Computed values

DFT-PBEsol run on titanium(III) nitride (TiN), (110) surface, 10.5 Å film (remark: doubtful: it includes the strain energy of another functional's geometry) finished: specific surface energy = 3.11 J/m^2
revPBE run on hcp elemental iron (10-10), 4.3 Å film (remark: doubtful: it includes the strain energy of another functional's geometry) finished: specific surface energy = 3.23 J/m^2; vs measured: Fe (phase not stated): mean surface energy = 1.95 J/m² (crystal-vapour)
DFT-PBEsol run on Ta2AsP (11-20) (space group P-6m2, No. 187), 10.0 Å film finished: specific surface energy = 2.60 J/m^2
PET-OMAD-S (machine-learned potential) run on Pt2GeSi (010) (space group P21/m, No. 11), 7.3 Å film finished: specific surface energy = 1.50 J/m^2